| Compound | Symmetry | System | Method | Remark | Result |
|---|---|---|---|---|---|
| amorphous mixed oxide of indium, gallium and zinc in the atomic proportions 10:1:1 | - | O atom (bonded to 3 In and 1 Zn; 3.86 Å from the defect) at interstitial H (charge +1; as a hydroxyl; nearest metals In at 2.6 Å, In at 2.7 Å, In at 2.7 Å, Ga at 2.9 Å and In at 3.0 Å) | LAK on r2SCAN geometries | such values missed their lab check; a learned potential made the glass | nuclear quadrupole coupling constant C_Q of ¹⁷O -1.79 MHz |
| the aqueous oxidation of the Ge-H bond of GeH(SiH3)(OH)-H (a cluster model of SiGe) by HO2⁻ | - | 3 further explicit waters, etchant at 1 mol/L, multistep oxidation | PBE0-D3(BJ)/SMD//B3LYP-D4 | this method missed its lab check; the change with temperature is unreliable; ωB97M-V's barriers for Ge and SiGe are far above those from measured etch rates | log10(k_Eyring/s⁻¹) per bond at 80 °C with 1 mol/L etchant -3.3 |
| Si(100)-(2×1):Br with one Br per dimer Si atom | - | one impact of a neutral 5 eV H atom, incident along the normal, aimed at a point 0.1 Å from the highest Si atom, on a line that passes 0.77 Å from Br 2.1 Å above the top and 0.10 Å from Si at the top, slab at 0 K, at the moment of the greatest force on the projectile | r2SCAN+rVV10 on r2SCAN geometries | not checked against measurements; one trajectory, not a mean | E_pot relative to the resting slab plus the isolated projectile 3.99 eV |
| Ru-doped W(110) (one substitutional dopant, site 2.2 Å below the surface) | - | - | rev-vdW-DF2 | this method missed its lab check on pure metals | substitutional formation energy E_form (Ru supplied by solid ruthenium, W removed to solid tungsten) 0.78 eV; segregation energy relative to the equivalent site 4.4 Å below the surface (negative if this site is favored) 0.00 eV |
| amorphous InGaZnO₄ | - | Ga atom (bonded to 4 O; 3.63 Å from the defect) at interstitial H (charge +1; as a hydroxyl; nearest metals Ga at 2.6 Å, In at 2.6 Å, Zn at 2.6 Å, Zn at 2.9 Å and Ga at 3.2 Å) | r2SCAN meta-GGA | such values missed their lab check; a learned potential made the glass; includes a lasting rearrangement of the glass | ⁷¹Ga quadrupole coupling constant (C_Q) -11.7 MHz; electric-field-gradient (EFG) asymmetry η 0.34 |
| bare m-WO₃(001) with adsorbed AlCl₃ | - | molecularly adsorbed at 0.92 per nm² | r2SCAN+rVV10 | not checked against measurements; counts from the monomer, though the vapour can be largely dimers | adsorption energy E_ads (negative = exothermic) -2.12 eV |
| SiO₂ (amorphous, dried, strained exposed Si, 1.4 free OH/nm²) | - | reaction Si2H6 → SiH2(SiH3)* + H* (opening one of the surface's Si-O bonds), simulation cell cross-section 1.45 nm² | rev-vdW-DF2//r2SCAN+rVV10 | not checked against measurements; one patch of a glass that a learned potential made; the slab has a lower form | ΔE_rxn (separated reactants → adsorbed products) -1.54 eV |
| zinc-blende InP | F-43m | interstitial P, charge +2, spin 1/2, about C3v symmetry, nucleus: P with 4 In at 2.50 to 2.57 Å, 4.93 Å from the atom with the most spin, mean of 3 alike | PBEsol on HSE06 geometries | this charge is never the stable one; the isotropic part lacks core polarization; in a test radical the isotropic part was over 25% off the all-electron value | A_iso(³¹P) 23.2 MHz; axial hyperfine parameter b of phosphorus-31 (with A∥ = a + 2b) 3.51 MHz |